Compound	Space group	Theory	Result
La2FePtO6	P-1	r2SCAN+U shifted to the HSE06 gap	computed onset above band gap 0.09 eV; onset of direct absorption at 10 per μm 2.56 eV; direct absorption at 589 nm 0.00 per μm; efficiency of an ideal solar cell 0.5 μm thick by direct absorption 17.2 %
AgPtIO6	P-31c	r2SCAN shifted to the HSE06 gap	computed onset above band gap 0.49 eV; onset of direct absorption at 10 per μm 2.86 eV; direct absorption at 589 nm 0.00 per μm; efficiency of an ideal solar cell 0.5 μm thick by direct absorption 9.9 %
RbTl3Br8	C2/m	r2SCAN+rVV10 shifted to the HSE06 gap	computed onset above band gap 0.01 eV; onset of direct absorption at 10 per μm 3.14 eV; direct absorption at 589 nm 0.00 per μm; efficiency of an ideal solar cell 0.5 μm thick by direct absorption 8.0 %
Rb3Pd2Br7	I4/mmm	r2SCAN+rVV10 shifted to the HSE06 gap	computed onset above band gap 0.45 eV; onset of direct absorption at 10 per μm 1.58 eV; direct absorption at 589 nm 70 per μm; efficiency of an ideal solar cell 0.5 μm thick by direct absorption 19.9 %
Cs5LiAs2	P63/mmc	r2SCAN+rVV10 shifted to the HSE06 gap	computed onset above band gap 0.68 eV; onset of direct absorption at 10 per μm 1.70 eV; direct absorption at 589 nm 15 per μm; efficiency of an ideal solar cell 0.5 μm thick by direct absorption 13.0 %
Sr2Sb2O2S3	C2/m	r2SCAN shifted to the HSE06 gap	computed onset above band gap 0.13 eV; onset of direct absorption at 10 per μm 2.51 eV; direct absorption at 589 nm 5.0 per μm; efficiency of an ideal solar cell 0.5 μm thick by direct absorption 24.7 %
Na4Sc3AlS8	R-3m	r2SCAN shifted to the HSE06 gap	computed onset above band gap 0.43 eV; onset of direct absorption at 10 per μm 3.55 eV; direct absorption at 589 nm 0.00 per μm; efficiency of an ideal solar cell 0.5 μm thick by direct absorption 6.9 %
Tl2U2O7	C2/m	r2SCAN shifted to the HSE06 gap + spin-orbit coupling	computed onset above band gap 0.20 eV; onset of direct absorption at 10 per μm 3.69 eV; direct absorption at 589 nm 0.00 per μm; efficiency of an ideal solar cell 0.5 μm thick by direct absorption 5.9 %
Ag2BeGeO4	I-4	r2SCAN shifted to the HSE06 gap	computed onset above band gap 0.40 eV; onset of direct absorption at 10 per μm 4.64 eV; direct absorption at 589 nm 0.00 per μm; efficiency of an ideal solar cell 0.5 μm thick by direct absorption 8.5 %
Cs2CaMgBi2	P-4m2	r2SCAN+rVV10 shifted to the HSE06 gap	computed onset above band gap 0.17 eV; onset of direct absorption at 10 per μm 2.27 eV; direct absorption at 589 nm 5.9 per μm; efficiency of an ideal solar cell 0.5 μm thick by direct absorption 27.2 %
Sr2Pb	Pnma	r2SCAN shifted to the HSE06 gap + spin-orbit coupling	computed onset above band gap 0.37 eV; onset of direct absorption at 10 per μm 1.03 eV; direct absorption at 589 nm 58 per μm; efficiency of an ideal solar cell 0.5 μm thick by direct absorption 0.3 %
Ca2AgNpO6	C2/m	r2SCAN shifted to the HSE06 gap	computed onset above band gap 0.00 eV; onset of direct absorption at 10 per μm 1.89 eV; efficiency of an ideal solar cell 0.5 μm thick by direct absorption 15.6 %